Simulation summary

* Rb6ScAlO6 [Cm]: DFT-LDA (remark: doubtful: it includes the strain energy of another functional's geometry) formation energy -2.21 eV per atom
* BaMgS2 [R-3m]: r2SCAN+D3(BJ) (remark: doubtful: it includes the strain energy of another functional's geometry) formation energy -1.98 eV per atom
* V2CO [P-6m2]: GGA-PBE formation energy -1.08 eV per atom
* SnGeS2 [Cc]: vdW-DF-C09 formation energy -0.65 eV per atom